Simulation summary

According to DFT-LDA, a neutral Hg-on-Cd antisite (next to 2 S and 2 Te) in Cd2Hg2STe3 in Pmm2 (32-atom cell, from the pure elements) (remark: doubtful: it includes the strain energy of another functional's geometry) has a formation energy of 0.60 eV.
According to HSE06+D3(BJ), the neutral Vac_{S} defect (site 6 of 10) in MoNbTa₃S₁₀ in R3m, no. 160 (45 atoms per supercell, pure elements as reference) (remark: doubtful: it includes the strain energy of another functional's geometry) has a formation energy of 3.16 eV.
According to DFT-LDA, the neutral Vac_{Ba} defect in AgBaSi in Immm, no. 71 (24 atoms per supercell, pure elements as reference) (remark: doubtful: it includes the strain energy of another functional's geometry) has a formation energy of 3.45 eV.
At the r²SCAN+D3(BJ) level, the neutral Vac_{Se} defect (site 3 of 7) in Pt₃TiSSe₇ in Cm, no. 8 (24 atoms per supercell, pure elements as reference) shows a formation energy of 2.04 eV.
According to DFT (PBEsol), the neutral Vac_{C} defect in Si₅CGe₄ in I4̄, no. 82 (40 atoms per supercell, pure elements as reference) has a formation energy of 1.87 eV.
According to MACE-MPA-0 (machine-learned potential), the neutral Hf_{Nb} defect in IrNb₂HfO₈ in Cmmm, no. 65 (24 atoms per supercell, pure elements as reference) has a formation energy of -2.77 eV.
According to r²SCAN+D3(BJ)-ATM, the neutral Sᵢ defect in SnAg₂SrS₃Se in P1, no. 1 (32 atoms per supercell, pure elements as reference) has a formation energy of 0.90 eV.
At the r2SCAN meta-GGA level, the neutral Co_{Ru} defect (next to 4 Al, 1 Co, 4 Nb and 5 Ru) in AlCoRuNb in P4mm, no. 99 (48 atoms per supercell, pure elements as reference) (remark: not the ground state) shows a formation energy of 0.82 eV.
At the rev-vdW-DF2 level, a neutral Ta interstitial in TaSnPt2Se8 in Pm (24-atom cell, from the pure elements) shows a formation energy of 0.49 eV.
According to DFT (PBEsol), the neutral Gaᵢ defect in ordered GaP₀.₅Sb₀.₅ in P1, no. 1 (24 atoms per supercell, pure elements as reference) (remark: doubtful) has a formation energy of 1.81 eV.
According to DFT (PBEsol), the neutral Vac_{Rh} defect in Ni₄RhSc in F4̄3m, no. 216 (24 atoms per supercell, pure elements as reference) has a formation energy of 1.70 eV.
According to r2SCAN meta-GGA, the neutral Vac_{Zn} defect (8-fold site) in Ga₃Zn₈Sr₃ in P1̄, no. 2 (28 atoms per supercell, pure elements as reference) (remark: doubtful: a label or description may not fit the structure that was computed) has a formation energy of 0.85 eV.